{"compound": "Q³ α-cristobalite SiO2(101) surface (4.9 SiOH nm⁻²)", "system": "band of the skeletal bend at C bonded to three C and Hf (mixed with the C-C stretch of CH3 bonded to C; the higher in wavenumber of 2 such; 2 modes per cell) at the reacting site after the step O-H* + Hf(MeCp)2Me(OMe) → O-Hf(MeCp)Me(OMe)* + MeCpH, 1.6 nm² surface cell", "method": "PBEsol", "remark": "such values missed their lab check in r2SCAN+rVV10; the product may have lower forms", "harmonic wavenumber (intensity-weighted mean) [cm-1]": 626}